First-principles data

With harmonic transition-state theory on rev-vdW-DF2, we obtain for the reaction Mo(PhEt)2* + O* → Mo(cyclo[C(CHCH3)CHCHCHCHCH])(PhEt)* + OH* on Mo(321) (PhEt: ethylbenzene) (remark: this method missed its lab check on barriers; close to its periodic image, so may depend on the cell's size; the barrier may be too low, as DFT didn't follow the whole path) a log10 of the backward rate constant in site⁻¹ s⁻¹ at 300 °C and unit coverages of 1.8. With harmonic transition-state theory on optB88-vdW//rev-vdW-DF2, we obtain for the reaction MoH2Cp2* → MoHCp2* + H* on Si-terminated hexagonal MoSi2(10-11) (remark: the same calculation in rev-vdW-DF2 missed its lab check on barriers; the surface itself rearranges) a log10 of the backward rate constant in site⁻¹ s⁻¹ at 300 °C and unit coverages of 3.6.